- tetragonal PbTiO3 (P4mm), Si on Pb's site: HSE06 minimum Si–O interatomic distance in charge state +2 1.68 Å, magnitude of the Si displacement from its lattice site for defect charge +2 1.48 Å, minimum Si–O interatomic distance in charge state +1 1.77 Å, magnitude of the Si displacement from its lattice site for defect charge +1 0.99 Å, minimum Si–O interatomic distance in charge state 0 1.93 Å, magnitude of the Si displacement from its lattice site for defect charge 0 0.67 Å
- gaseous Mo(MeCp)2⁻, anion of: bis(methylcyclopentadienyl)molybdenum: ωB97M-V//ωB97X-D3(BJ) GS spin multiplicity 2
- beta-Ga2O3 (C2/m, #12), Nb_{Ga}, octahedral Ga site, +2 charge state, free-carrier scattering neglected, directionally averaged: HSE06 (partly with r²SCAN force constants) + T-matrix and Boltzmann transport (remark: the same calculation in r2SCAN missed its lab check on dopants that give free carriers; the defect's scattering is probably a little low) defect density threshold for 10% suppression of κ_ph at T = 300 K 4.9e+19 cm⁻³, defect density threshold for 50% suppression of κ_ph at T = 300 K 8.7e+20 cm⁻³
- clean (110) surface of tungsten, reaction Mo(CO)6 → Mo(CO)5* + CO* at a full inhibitor layer of 1,2,4-triazole (bound by triazole → C2H3N3*; 2.7 per nm²), less one molecule per cell,, A = 1.48 nm², P = 10 Pa: transition-state theory on optB88-vdW//r²SCAN+rVV10 (remark: not checked against measurements; an unconfirmed saddle; with estimated vibrations) Arrhenius activation energy E_a with the adsorbed state as initial state, T = 250 °C 0.73 eV, log10 k_fwd (k_fwd in s⁻¹, adsorbed reactant) at 250 °C 6.1, log k_b (base 10, backward reaction, s⁻¹) at 250 °C 11.8, log10 of the forward turnover frequency in s⁻¹ at 250 °C, neglecting the reverse reaction 4.1
- a shorted capacitor of tetragonal (P4mm) BaTiO3 (001) between TiN(001) electrodes, 16 cation planes thick, ending in TiO2 below and BaO above, rock-salt TiN strained to fit the film, abrupt single-domain model, polarized away from the top interface, at the interface that the polarization points away from: r²SCAN+rVV10 (remark: not checked against measurements; the electrode is strained by up to 6.1%) number of contacts per unit area between film O and electrode Ti atoms 6.4 per nm², shortest distance from a film oxygen atom to an electrode titanium atom 1.81 Å, mean contact distance d(O_film–Ti_electrode) 1.81 Å, number of contacts per unit area between film Ba and electrode Ti atoms 31.8 per nm², shortest distance from a film barium atom to an electrode titanium atom 3.27 Å, mean contact distance d(Ba_film–Ti_electrode) 3.62 Å
- EtCp* → cyclo[C(CHCH3)CHCHCHCH]* + H* on Ni(111): rev-vdW-DF2 (remark: not checked against measurements) Δ_rE for separately adsorbed species -0.30 eV
- otherwise clean Si(001)-2×1, strained by +1.5% in its plane, reaction SiH3* → SiH2* + H* (decomposition of an adsorbed fragment; the group's H moves to a surface Si atom that is three or more bonds from its site, and its Si atom bonds to a surface Si atom that is two bonds from its site) at the two atoms of one dimer (Si-SiH3 and Si-H), 2.44 nm² cell: transition-state theory on RPBE//r²SCAN+rVV10 (remark: r2SCAN+rVV10 missed its lab check on barriers; a bare dimer is flat rather than buckled in some state; a lower path may exist; a spin crossing wasn't calculated; on this stretched face a flat dimer may be lower) log₁₀ of the first-order rate constant for barrier crossing at 400 °C, in s⁻¹ 4.7, log₁₀ of the first-order rate constant for barrier crossing at 600 °C, in s⁻¹ 6.5, log₁₀ of the first-order rate constant for barrier crossing at 800 °C, in s⁻¹ 7.7, log₁₀ of the first-order rate constant for barrier crossing at 1000 °C, in s⁻¹ 8.5
- the aqueous cleavage of the Ge-Si bond of GeH2(SiH3)-SiH3 (a cluster model of SiGe) by NH2O⁻, 3 further explicit waters, etchant at 1 mol/L, direct path with no adduct: LC-ωPBE-D3(BJ)/SMD//B3LYP-D4 (remark: this method missed its lab check; ωB97M-V's barriers for Ge and SiGe are far above those from measured etch rates) ΔG‡ at 25 °C (maximum rise in G from the reactants or any prior minimum) 141.0 kJ mol⁻¹, per-bond log10 TST rate (rate in s⁻¹) for 1 M etchant at T = 25 °C -11.9
- (111)-oriented SrTiO3/SrHfO3 perovskite superlattice, period: 1 + 3 cation planes, stress: zero, space group: P21/c: r²SCAN+rVV10 (remark: not checked against measurements) max. O displacement from ideal site 0.41 Å
- amorphous SiO2 surface bearing 4.1 OH groups per nm², reaction O-H* + SiMe3(OEt) → O-SiMe2(OEt)* + CH4 (first ligand exchange), 1.45 nm² simulation cell: r²SCAN+rVV10 (remark: one patch of a glass that a learned potential made; the saddle covers only part of the step) zero-point correction to E_a from the adsorbed state -0.08 eV, ΔE_ZPE of the TS with respect to the separated reactants -0.08 eV
- clean anatase TiO2(101) surface, ordered monolayer of the phosphonic acid C12H11O3P (R-PO(OH)2 → RPO3H* + H*, R = biphenyl-4-yl, H* on a surface anion), 2.58 molecules per square nanometre, with 1 in the computational cell: rev-vdW-DF2 (remark: this kind of calculation missed its lab check; such changes were mostly too negative) ΔΦ (vacuum level shift, no band bending) -1.81 eV
- gas-phase reaction TaH(NMe2)4 → Ta(NMe2)3 + HNMe2: transition-state theory on r²SCAN-D4//PBE0-D3(BJ) (remark: not checked against measurements; the saddle lies below the separated products) decadic logarithm of k∞ in s⁻¹ at a temperature of 200 °C -8.9, decadic logarithm of k∞ in s⁻¹ at a temperature of 300 °C -5.0, decadic logarithm of k∞ in s⁻¹ at a temperature of 400 °C -2.3
- an adlayer of N(CH3)2 on Al/Co-terminated CoAl(110), 0.91 nm² cell: rev-vdW-DF2 (remark: the surface itself rearranges; at best metastable in rev-vdW-DF2; a forced packing, past saturation; lies above a mixture of thinner and denser layers in rev-vdW-DF2) work function at a coverage of 7.7 per nm² 3.31 eV, average net Bader charge on each adsorbate at 7.7 nm^-2 -0.71 e
- Sb substituting for P in free-standing puckered monolayer black phosphorus: r²SCAN+rVV10 equilibrium charge state at midgap 0.00 e
- clean GaN(10-10), etch step PF3(g) → F (on 1 Ga) + PF2 (on 1 Ga and 1 N) (PF3 breaking its P-F bond), lateral cell size: 0.99 nm²: r²SCAN+rVV10 energy of the highest occupied state of the initial slab, referenced to vacuum -5.88 eV, energy of the lowest unoccupied state of the initial slab, referenced to vacuum -3.96 eV, change in the slab's outward dipole per simulation cell from the unreacted surface to the products before desorption -0.27 e Å
- polar orthorhombic (Pca21) HfO2 with Mg on 3.12% of the cation sites and compensating vacancies on 1.56% of the O sites, (111) film at -2% biaxial strain, one quasi-random Hf31MgO63 cell: LDA (remark: not checked against measurements) lattice parameter a 5.131 Å, lattice constant b 4.948 Å, cell parameter c 4.976 Å